Computed values

r²SCAN predicts that a Ga vacancy near the interface between HfO2 and GaAs(110) (1.1 Å into the GaAs from interface 2, the lower (110) face of GaAs against HfO2, site bonded to 3 As + 1 O) (remark: one site in one model; shallow levels aren't counted; includes a wider rearrangement of the stack; the defect moves or rebonds away from this site) has a stable charge with the Fermi level at the VBM of GaAs of -1 e and a stable charge with the Fermi level at the CBM of GaAs of -3 e.